Relaxed structures from a DFT study of ZrF3 adsorbed on Si-terminated ZrSi2(021) (axes c < a < b)

They can include metastable forms and reference structures, such as a clean host or a free molecule. Learned potentials proposed many of the starting structures, and made any amorphous part.

A slab (F3Si36Zr19), relaxed in rev-vdW-DF2 with the first 30 atoms held:
58
Lattice="9.9472 0 0 -3.7619 9.2084 0 0 0 25" pbc="T T F"
Si 2.498 0.55 6
Si 4.559 3.619 6
Si 6.621 6.689 6
Si 7.399 1.712 6.352
Si -0.487 4.781 6.352
Si 1.575 7.851 6.352
Zr 9.669 0.187 7.045
Zr 1.783 3.256 7.045
Zr 3.845 6.326 7.045
Zr 4.782 1.242 7.301
Zr 6.844 4.311 7.301
Zr -1.041 7.381 7.301
Si -0.833 2.787 7.994
Si 1.229 5.856 7.994
Si 3.291 8.926 7.994
Si 2.007 0.879 8.345
Si 4.068 3.949 8.345
Si 6.13 7.018 8.345
Si 5.917 2.707 9.291
Si -1.969 5.777 9.291
Si 0.093 8.846 9.291
Si 8.756 0.8 9.642
Si 0.871 3.869 9.642
Si 2.932 6.939 9.642
Zr 3.141 2.345 10.335
Zr 5.202 5.414 10.335
Zr -2.683 8.484 10.335
Zr 6.14 0.33 10.591
Zr 8.202 3.4 10.591
Zr 0.316 6.469 10.591
Si 0.508 1.886 11.289
Si 2.57 4.958 11.316
Si 4.63 8.024 11.316
Si 5.425 3.034 11.634
Si -2.457 6.108 11.634
Si -0.396 9.175 11.629
Si 7.249 1.796 12.591
Si -0.621 4.888 12.591
Si 1.446 7.937 12.588
Si 2.252 2.932 13.02
Si 4.319 6.008 13.016
Si -3.563 9.084 13.02
Zr 4.576 1.37 13.581
Zr 6.646 4.445 13.59
Zr -1.238 7.523 13.581
Zr -0.393 2.491 13.878
Zr 1.671 5.565 14.012
Zr 3.727 8.626 14.012
Si 4.023 3.936 14.455
Si 6.124 7.065 14.456
Si 1.834 0.995 14.556
Si 7.006 1.997 14.922
Si -0.899 5.037 14.922
Si 1.082 8.181 14.886
Zr 4.261 6.045 16.145
F 2.214 5.773 16.21
F 3.738 8.043 16.206
F 5.147 5.459 17.727

A slab (F3Si36Zr19), relaxed in rev-vdW-DF2 with the first 30 atoms held:
58
Lattice="9.9472 0 0 -3.7619 9.2084 0 0 0 25" pbc="T T F"
Si 2.498 0.55 6
Si 4.559 3.619 6
Si 6.621 6.689 6
Si 7.399 1.712 6.352
Si -0.487 4.781 6.352
Si 1.575 7.851 6.352
Zr 9.669 0.187 7.045
Zr 1.783 3.256 7.045
Zr 3.845 6.326 7.045
Zr 4.782 1.242 7.301
Zr 6.844 4.311 7.301
Zr -1.041 7.381 7.301
Si -0.833 2.787 7.994
Si 1.229 5.856 7.994
Si 3.291 8.926 7.994
Si 2.007 0.879 8.345
Si 4.068 3.949 8.345
Si 6.13 7.018 8.345
Si 5.917 2.707 9.291
Si -1.969 5.777 9.291
Si 0.093 8.846 9.291
Si 8.756 0.8 9.642
Si 0.871 3.869 9.642
Si 2.932 6.939 9.642
Zr 3.141 2.345 10.335
Zr 5.202 5.414 10.335
Zr -2.683 8.484 10.335
Zr 6.14 0.33 10.591
Zr 8.202 3.4 10.591
Zr 0.316 6.469 10.591
Si 0.496 1.889 11.252
Si 2.575 4.958 11.305
Si 4.638 8.023 11.264
Si -0.409 9.167 11.636
Si 5.415 3.08 11.68
Si -2.49 6.105 11.691
Si 7.23 1.842 12.584
Si -0.647 4.9 12.611
Si 1.428 7.929 12.575
Si 2.202 2.905 12.945
Si 4.333 6.003 13.013
Si -3.546 9.129 12.959
Zr 4.572 1.351 13.571
Zr -1.217 7.533 13.654
Zr 6.642 4.46 13.807
Zr 3.729 8.64 13.805
Zr -0.399 2.486 13.879
Zr 1.702 5.556 13.991
Si 3.901 3.815 14.356
Si 1.838 0.998 14.533
Si 6.07 7.293 14.473
Si 7.029 1.902 14.923
Si 1.219 8.175 14.905
Si -0.831 5.033 14.955
Zr 4.404 5.856 16.029
F 6.101 4.704 16.071
F 2.335 5.688 16.138
F 4.505 6.273 17.895

A slab (F3Si36Zr19), relaxed in rev-vdW-DF2 with the first 30 atoms held:
58
Lattice="9.9472 0 0 -3.7619 9.2084 0 0 0 25" pbc="T T F"
Si 2.498 0.55 6
Si 4.559 3.619 6
Si 6.621 6.689 6
Si 7.399 1.712 6.352
Si -0.487 4.781 6.352
Si 1.575 7.851 6.352
Zr 9.669 0.187 7.045
Zr 1.783 3.256 7.045
Zr 3.845 6.326 7.045
Zr 4.782 1.242 7.301
Zr 6.844 4.311 7.301
Zr -1.041 7.381 7.301
Si -0.833 2.787 7.994
Si 1.229 5.856 7.994
Si 3.291 8.926 7.994
Si 2.007 0.879 8.345
Si 4.068 3.949 8.345
Si 6.13 7.018 8.345
Si 5.917 2.707 9.291
Si -1.969 5.777 9.291
Si 0.093 8.846 9.291
Si 8.756 0.8 9.642
Si 0.871 3.869 9.642
Si 2.932 6.939 9.642
Zr 3.141 2.345 10.335
Zr 5.202 5.414 10.335
Zr -2.683 8.484 10.335
Zr 6.14 0.33 10.591
Zr 8.202 3.4 10.591
Zr 0.316 6.469 10.591
Si 0.508 1.886 11.29
Si 2.57 4.958 11.316
Si 4.629 8.024 11.316
Si 5.425 3.034 11.634
Si -2.458 6.108 11.634
Si -0.397 9.175 11.63
Si 7.249 1.797 12.591
Si -0.622 4.888 12.591
Si 1.445 7.938 12.587
Si 2.252 2.934 13.021
Si 4.319 6.008 13.015
Si -3.565 9.083 13.021
Zr 4.576 1.372 13.582
Zr 6.645 4.445 13.59
Zr -1.24 7.523 13.582
Zr -0.394 2.492 13.879
Zr 1.67 5.567 14.01
Zr 3.725 8.626 14.01
Si 4.023 3.94 14.457
Si 6.121 7.064 14.458
Si 1.833 0.996 14.556
Si 7.006 1.997 14.922
Si -0.9 5.037 14.922
Si 1.082 8.182 14.885
F 2.212 5.774 16.211
Zr 4.256 6.05 16.151
F 3.736 8.046 16.211
F 5.131 5.46 17.738

A slab (F3Si36Zr19), relaxed in rev-vdW-DF2 with the first 30 atoms held:
58
Lattice="9.9472 0 0 -3.7619 9.2084 0 0 0 25" pbc="T T F"
Si 2.498 0.55 6
Si 4.559 3.619 6
Si 6.621 6.689 6
Si 7.399 1.712 6.352
Si -0.487 4.781 6.352
Si 1.575 7.851 6.352
Zr 9.669 0.187 7.045
Zr 1.783 3.256 7.045
Zr 3.845 6.326 7.045
Zr 4.782 1.242 7.301
Zr 6.844 4.311 7.301
Zr -1.041 7.381 7.301
Si -0.833 2.787 7.994
Si 1.229 5.856 7.994
Si 3.291 8.926 7.994
Si 2.007 0.879 8.345
Si 4.068 3.949 8.345
Si 6.13 7.018 8.345
Si 5.917 2.707 9.291
Si -1.969 5.777 9.291
Si 0.093 8.846 9.291
Si 8.756 0.8 9.642
Si 0.871 3.869 9.642
Si 2.932 6.939 9.642
Zr 3.141 2.345 10.335
Zr 5.202 5.414 10.335
Zr -2.683 8.484 10.335
Zr 6.14 0.33 10.591
Zr 8.202 3.4 10.591
Zr 0.316 6.469 10.591
Si 0.507 1.884 11.255
Si 2.571 4.957 11.255
Si 4.644 8.017 11.273
Si 5.394 3.074 11.673
Si -2.492 6.128 11.704
Si -0.444 9.191 11.673
Si 7.21 1.833 12.576
Si -0.683 4.913 12.644
Si 1.392 7.98 12.576
Si 2.21 2.97 12.901
Si 4.322 5.981 13.029
Si -3.54 9.084 13.029
Zr 4.539 1.406 13.637
Zr 6.605 4.428 13.737
Zr -1.24 7.558 13.737
Zr -0.402 2.49 13.842
Zr 1.666 5.569 13.841
Zr 3.718 8.639 13.793
Si 1.859 1.129 14.484
Si 3.781 3.992 14.485
Si 5.887 7.181 14.468
Si 7.032 1.897 14.914
Si 1.265 8.121 14.914
Si -0.758 4.964 15.041
F 6.189 4.63 16.074
F -1.586 7.866 16.073
Zr 7.297 6.233 16.567
F 7.176 6.322 18.485

A slab (F3Si36Zr19), relaxed in rev-vdW-DF2 with the first 30 atoms held:
58
Lattice="9.9472 0 0 -3.7619 9.2084 0 0 0 25" pbc="T T F"
Si 2.498 0.55 6
Si 4.559 3.619 6
Si 6.621 6.689 6
Si 7.399 1.712 6.352
Si -0.487 4.781 6.352
Si 1.575 7.851 6.352
Zr 9.669 0.187 7.045
Zr 1.783 3.256 7.045
Zr 3.845 6.326 7.045
Zr 4.782 1.242 7.301
Zr 6.844 4.311 7.301
Zr -1.041 7.381 7.301
Si -0.833 2.787 7.994
Si 1.229 5.856 7.994
Si 3.291 8.926 7.994
Si 2.007 0.879 8.345
Si 4.068 3.949 8.345
Si 6.13 7.018 8.345
Si 5.917 2.707 9.291
Si -1.969 5.777 9.291
Si 0.093 8.846 9.291
Si 8.756 0.8 9.642
Si 0.871 3.869 9.642
Si 2.932 6.939 9.642
Zr 3.141 2.345 10.335
Zr 5.202 5.414 10.335
Zr -2.683 8.484 10.335
Zr 6.14 0.33 10.591
Zr 8.202 3.4 10.591
Zr 0.316 6.469 10.591
Si 0.506 1.885 11.316
Si 2.57 4.955 11.291
Si 4.631 8.027 11.316
Si 5.426 3.037 11.63
Si -2.461 6.104 11.634
Si -0.396 9.178 11.634
Si 7.269 1.799 12.587
Si -0.637 4.866 12.591
Si 1.44 7.957 12.591
Si 2.259 2.945 13.021
Si 4.313 6.003 13.021
Si -3.567 9.078 13.016
Zr 4.585 1.385 13.583
Zr 6.637 4.441 13.583
Zr -1.241 7.515 13.59
Zr 1.667 5.562 13.88
Zr -0.398 2.487 14.01
Zr 3.732 8.636 14.01
Si 1.998 0.926 14.457
Si 6.083 7.01 14.457
Si 3.894 4.066 14.556
Si 6.907 2.043 14.885
Si -0.879 5.067 14.923
Si 1.162 8.106 14.922
Zr -3.632 9.121 16.15
F -0.385 1.908 16.213
F 4.272 8.843 16.212
F -2.752 8.533 17.735
